Crystal, Space group, Case, Theory, Remark, Result
Au, Fm-3m, "neutral gold vacancy, 27-atom cell", PBE, "doubtful: the k-mesh, or the interpolation on it, may be too coarse", electronic density of states near the Fermi level (within about 0.4 eV) 0.235 states/eV per atom
Mn2Fe2Ni3Pt9, I4/mmm, -, PBE, -, electronic density of states near the Fermi level (within about 0.4 eV) 0.797 states/eV per atom; spin polarization near EF -16.55 %; highest spin moment of any atom 3.758 Bohr magnetons; enthalpy of mixing ΔH_mix from the P4/mmm end members MnFeNi6 and MnFePt6 -37.31 meV atom⁻¹
CoNiAg2Cu4, Pm, -, LDA, -, electronic density of states near the Fermi level (within about 0.4 eV) 0.758 states/eV per atom; spin polarization near EF -46.03 %; highest spin moment of any atom 1.570 Bohr magnetons
Zr3O, P6_322, "neutral oxygen self-interstitial, 24-atom cell", r²SCAN, -, electronic density of states near the Fermi level (within about 0.4 eV) 0.536 states/eV per atom
Cr5Te5S3, Cm, -, PBEsol, -, electronic density of states near the Fermi level (within about 0.4 eV) 0.397 states/eV per atom; spin polarization near EF 65.69 %
WSnSe4, P-6m2, "Sb substituting for Se (next to 3 W), 25% Sb", LDA+SOC, "doubtful: the average over energy may be far from the value at the Fermi level itself, and can even change the other way", electronic density of states near the Fermi level (within about 0.4 eV) 0.391 states/eV per atom
Nb2S3Se, P3m1, -, GFN1-xTB (tight binding), -, electronic density of states near the Fermi level (within about 0.4 eV) 1.020 states/eV per atom
PbGe7, P3m1, "aluminum dopant on a germanium site (site 1 of 7), 1 in 28", r²SCAN, -, electronic density of states near the Fermi level (within about 0.4 eV) 0.089 states/eV per atom
Fe7Co, Im-3m, "copper dopant on a cobalt site, 1 in 4", LDA, -, electronic density of states near the Fermi level (within about 0.4 eV) 1.079 states/eV per atom; spin polarization near EF 11.19 %; net magnetic moment of the simulation cell (spin only) 63.53 Bohr magnetons; highest spin moment of any atom 2.186 Bohr magnetons
A15 Zr3Sn, -, -, r²SCAN, -, electronic density of states near the Fermi level (within about 0.4 eV) 1.228 states/eV per atom
Mg, Fm-3m, "neutral magnesium vacancy, 27-atom cell", r2SCAN+D3(BJ), -, electronic density of states near the Fermi level (within about 0.4 eV) 0.464 states/eV per atom
LiCo6P4, P-6m2, -, LDA, -, electronic density of states near the Fermi level (within about 0.4 eV) 0.580 states/eV per atom
full-Heusler VFe2Al, -, -, r²SCAN, -, electronic density of states near the Fermi level (within about 0.4 eV) 0.108 states/eV per atom
SnGe, Imm2, "arsenic dopant on a germanium site (site 2 of 5), 20% As", optB88-vdW, -, electronic density of states near the Fermi level (within about 0.4 eV) 0.280 states/eV per atom
rhombohedral BiFeO3, R3c, -, PBE, not the ground state; doubtful, electronic density of states near the Fermi level (within about 0.4 eV) 0.581 states/eV per atom
Zr4CN3, Pm-3m, "neutral zirconium vacancy defect (next to 2 C and 4 N), 32-atom cell", r²SCAN, -, electronic density of states near the Fermi level (within about 0.4 eV) 0.242 states/eV per atom